DFT results

crystal	space group	system	functional	remark	m_e* [m0]
tetragonal B2NP	P-4m2	-1.5% (001) biaxial strain, out-of-plane dimension fixed	r²SCAN	doubtful	0.31
trigonal ZnCdSSe	P3m1	-	DFT-LDA	-	0.10